[DFT (r2SCAN)] Li9 Mo1 O32 Tc7 (space group Cm, no. 8): calculated band gap = 1.03 eV
[r²SCAN+rVV10] Cl3 Na1 Pb1 (space group Pnma, no. 62): magnetic moment = 0.00 μB/atom
[DFT (r2SCAN)] Cu1 Mn4 V5 (space group P4/mmm, no. 123): density = 6.76 g/cm³, energy above competing phases = 70 meV/atom, cohesive energy = 4.13 eV/atom, states at Fermi level = 0.61 per eV per atom
[DFT (PBEsol)] Be2 Co1 Rh1 (space group Fm-3m, no. 225): density = 7.86 g/cm³, states at Fermi level = 0.76 per eV per atom
[r²SCAN+U] Ag6 F9 V2 (space group P1, no. 1): formation energy = -1.94 eV/atom
[DFT (PBE)] TbCr2B6 (space group Immm): formation energy = -0.57 eV/atom
[DFT (r2SCAN)] MnCuGe (space group F-43m): formation energy = -0.08 eV/atom
[r²SCAN+rVV10] Cl4 Te2 W1 Zn2 (space group R3m, no. 160): magnetic moment = 0.00 μB/atom